Compound, Space group, Case, Theory, Result
orthorhombic Ba2Pt3CuGe4, C222, "Co_Pt center (4-fold site), site fraction 1/9", r2SCAN+rVV10, substitutional energy 1.7 eV
tetragonal NbPd5Ag2, I4/mmm, "Au_Pd center (next to 4 Ag, 2 Nb and 6 Pd), site fraction 1/20", r2SCAN, lattice parameter a 3.995 angstrom; unit cell dimension c 15.82 angstrom; ⟨d⟩ from the doped site to its 12 NNs 2.837 angstrom; volumetric strain based on volume per atom 0.576 %